Simulation summary

## Y2SnSe (#166)
r2SCAN results
enthalpy of formation: -1.45 eV/atom

## KNd2CuS4 (#63)
HSE06 results
remark: 4f levels left out
calculated minimum vertical gap between the valence and conduction bands: 1.98 eV

## V3N2(121) surface (#31)
PBEsol results
specific surface energy: 2.80 J/m2

## Ag2HgSnTe2Se2(110) surface (#5)
r²SCAN+rVV10 results
specific surface energy: 0.37 J/m2

## NaCl-type ZrAs
r2SCAN results
ω_log (r2SCAN): 12.5 meV
r2SCAN London penetration depth λ_L in the clean limit: 45 nm
r2SCAN superconducting coherence length in the clean limit: 72 nm
spread of SC gap Δ(k) over the FS, r2SCAN: 68 %
λ_ep⟨(ħω)²⟩ with the r²SCAN functional: 196 meV²

## Cs2SbBr5 (#107)
r²SCANh results
calculated E_g: 3.44 eV

## Sc4O (Cmce)
r²SCAN+rVV10 results
enthalpy of formation: -1.29 eV/atom

## ZnAlPS (#160)
HSEsol results
calculated minimum vertical gap between the valence and conduction bands: 2.79 eV
ρ_calc: 3.26 g cm⁻³
signed distance to the hull of all other phases (positive above): 14 meV atom⁻¹

## SrZnOTe (P63mc)
MPB, on r²SCAN with the gap of HSE06 results
minimum center-to-center spacing of two waveguides at a wavelength of 532 nm: 589 nm

## Cu2Al (P63/mmc), (11-20) surface
r2SCAN results
E_vac − E_F: 4.82 eV

## AlVO3 (#148), temperature: 300
Boltzmann equation in the hybrid HSE06 results
avg. phonon linewidth/frequency (300 K, BTE, HSE06): 0.98 %
κ_C/(κ_P + κ_C) at 300 K (phonon BTE, HSE06): 2.08 %

## AlB2 (#191), wavelength: 250, thickness: 10
PBEsol results
smallest eigenvalue of the plasma frequency tensor: 8.38 eV
second-highest principal plasma energy divided by the highest: 0.82
photon-energy span of the optically clear window above the lowest-lying plasmon mode: 0.60 eV
power reflection coefficient at 250 nm: 40 %
LSPR quality factor −ε′/ε″ (λ = 250 nm): 0.00
lightness L*: 80

## SrB4O7 (Pmn21), (010) surface
r2SCAN results
specific surface energy: 0.91 J/m2

## Zr2AsO2 (#139)
r2SCAN results
mean atomic volume: 14.5 Å³ per atom

## RhCu8 (I4/mmm)
r2SCAN results
phonon-limited resistivity at 300 K along the most conductive direction (r2SCAN, with any spin-orbit correction): 4.42 uOhm cm

## K3Bi2(BO3)3 (P21/c)
r²SCANh results
net magnetic moment μ: 0.00 Bohr magnetons per atom